According to r2SCAN ΔSCF on r2SCAN+rVV10 geometries, an O atom (in C11H19O2; bonded to C, and to Zr of the surface; accepting an H bond from O; one of 2 alike) of reacted 2,2,6,6-tetramethyl-3,5-heptanedione (enol) (split into C11H19O2 (on Zr) and H (on O)) on hydroxylated (-111) surface of monoclinic ZrO2 with 4.5 bridging OH groups per nm² (adsorbed at an areal density of 0.56/nm²) (remark: not checked against measurements; other products may be lower) has a core-level O 1s binding-energy shift (relative to O bonded to C in gaseous Hthd) of -0.66 eV, an initial-state part of the O 1s shift (relative to O bonded to C in gaseous Hthd) of 0.53 eV and a final-state (screening) part of the O 1s shift (relative to O bonded to C in gaseous Hthd) of -1.19 eV.